{"formula": "AuBiH4", "sg": "Cmmm", "case": "at 3 GPa", "xc": "DFT (LDA)", "density of states within about 0.2 eV of the Fermi level [states/eV per atom]": 0.247}
{"formula": "MoRhCo2", "sg": "No. 156", "xc": "DFT-PBEsol", "density of states within about 0.2 eV of the Fermi level [states/eV per atom]": 1.153, "mean Fermi velocity [10⁵ m/s]": 3.123, "spin polarisation near the Fermi level [%]": -19.15, "largest spin moment on one atom [μB]": 1.639, "Drude plasma energy (mean over directions) [eV]": 5.636, "Drude plasma energy (in the basal plane) [eV]": 6.040}